With HSE06, we obtain for the (11-20) facet of Cs2LiIrBr6 (P-3m1) (slab thickness = 7.4 Å) a theoretical minimum direct energy gap of 3.347 eV. With rev-vdW-DF2, we obtain for a strontium substitutional on calcium (SrCa) in cubic calcium metasilicate perovskite (1 out of 8) a theoretical maximum bandgap in the neighbourhood of the Fermi energy of 3.706 eV and a theoretical energy separation between the highest filled and lowest empty states of 3.706 eV. Calculations on a sodium substitutional on lanthanum (NaLa) in La2Cu2O5 (Pbam) (1 out of 8) with HISS yield an electronic density of states near the Fermi level (within about 0.4 eV) of 0.131 states/eV per atom. With r2SCAN, we obtain for the (101) facet of CaSc4Zn5 (P4/mmm) (slab thickness = 13.2 Å) a work function Φ of 3.4 eV. With TM, we obtain for Na3FeF6 (sodium hexafluoroferrate) (P21/c) a largest atomic spin magnetic moment of 4.188 μ_B. Calculations on the (001) surface of KTlCl4 (I41/a) (7.5 Å film) with HSE06 yield an electron affinity (EA) of 4.4 eV. With r2SCAN, we obtain for the (110) surface of MgYCu2 (Fm-3m) (11.6 Å film) an electronic density of states near the Fermi level (within about 0.2 eV) of 0.725 states/eV per atom. With OFR2, we obtain for a bismuth substitutional on arsenic (BiAs) in Cu3AsSSe3 (Cm) (1 out of 4) (remark: doubtful: it includes the strain energy of another functional's geometry) a substitution energy E_sub of -0.1 eV. With r2SCAN, we obtain for the (001) surface of MgRh2Si (Cmcm) (7.0 Å film) an average distance from each atom to its closest neighbor of 2.388 Å, a slab thickness between the outermost nuclei of 6.165 Å and a minimum distance between any two atoms of 2.263 Å. Calculations on CaIrInGa2Al (Pmma) with PBEsol yield an electronic density of states near the Fermi level (within about 0.4 eV) of 0.267 states/eV per atom. Calculations on a neutral missing selenium atom (VSe) (site 6 of 8) in ordered Hf0.5Zr0.25Ti0.25Se2 (P3m1) (36-atom supercell, elemental reference states) with r²SCAN+D3(BJ) yield a formation enthalpy of 4.1 eV. With r2SCAN, we obtain for a neutral phosphorus-on-arsenic antisite defect (PAs) (site 3 of 4) in InGa5P2As4 (Pmm2) (24-atom supercell, elemental reference states) a formation enthalpy of -0.1 eV.